{"compound": "Hf₃Zn₃N", "space_group": "Fd3̄m", "system": "Sr_Hf defect, 1 in 12", "method": "r2SCAN+SOC", "remark": "doubtful: the average over energy may be far from the value at the Fermi level itself, and can even change the other way", "near-Fermi-level density of states (DOS, window half-width ≈ 0.4 eV) [states/eV per atom]": 0.525}
{"compound": "Ti4C2SSe", "space_group": "P-6m2", "system": "(11-20) surface, 8.0 Å film", "method": "r2SCAN+D3(BJ)-ATM", "electron work function [eV]": 3.9}
{"compound": "CsPdO₆I", "space_group": "P312", "method": "DFT (PBEsol)", "remark": "without LO-TO splitting", "maximum zone-center phonon frequency (no LO-TO splitting) [1/cm]": 647}
{"compound": "In₂SnO₅", "space_group": "Cmcm", "system": "(001) surface, 5.2 Å film", "method": "SG4", "remark": "doubtful: it includes the strain energy of another functional's geometry", "E_surf [J/m2]": 1.3}
{"compound": "Zr₄RuRh", "space_group": "P4/mmm", "system": "(101) surface, 6.2 Å film", "method": "HSE06 hybrid DFT", "theoretical E_g [eV]": 0.0}
{"compound": "Hf₃S₃Se₂Te", "system": "neutral V_Hf defect (next to 5 S and 1 Se) in a sheet, 27-atom cell", "method": "HSE06 hybrid DFT", "theoretical largest energy gap near the Fermi level [eV]": 1.625, "theoretical gap between the highest occupied and lowest unoccupied levels [eV]": 1.625}
{"compound": "Pb2HgO2Cl2", "space_group": "C2/m", "system": "(010) surface, 9.7 Å film", "method": "SevenNet-l3i5 (machine-learned potential)", "E_surf [J/m2]": 0.3}
{"compound": "NbV₃O₁₀", "space_group": "P1", "method": "mBEEF", "remark": "doubtful: it includes the strain energy of another functional's geometry", "E_form [eV atom⁻¹]": -2.6}
{"compound": "Y₄Sn₃", "space_group": "I4̄3d", "system": "neutral V_Y defect, 28-atom cell", "method": "r2SCAN meta-GGA", "near-Fermi-level density of states (DOS, window half-width ≈ 0.4 eV) [states/eV per atom]": 0.467}
{"compound": "SrMgZn", "space_group": "P4/nmm", "system": "(100) surface, 9.0 Å film", "method": "HSE03", "theoretical E_g [eV]": 0.0}
{"compound": "ScTiP", "space_group": "P4/nmm", "system": "(100) surface, 13.0 Å film", "method": "rev-vdW-DF2", "remark": "doubtful: it includes the strain energy of another functional's geometry", "E_surf [J/m2]": 2.0}
{"compound": "Co₂AgCu", "space_group": "I4/mmm", "method": "BEEF-vdW", "near-Fermi-level density of states (DOS, window half-width ≈ 0.4 eV) [states/eV per atom]": 1.082, "spin polarisation near the Fermi level [%]": -73.67, "maximum local spin moment [Bohr magnetons]": 1.761}